Computed values

| compound | symmetry | system | method | result |
|---|---|---|---|---|
| VB2O4 | C2/c | (010) face, VO2 termination above 2 B | r2SCAN+U | outward relaxation of surface O atoms relative to the slab center -0.06 angstrom; outward relaxation of surface V atoms relative to the slab center -0.13 angstrom |
| tetradymite (Bi2Te2S) | R-3m | (0001) surface, ending in Te over Bi | r2SCAN+rVV10 | outward relaxation of surface Te atoms relative to the slab center -0.01 angstrom |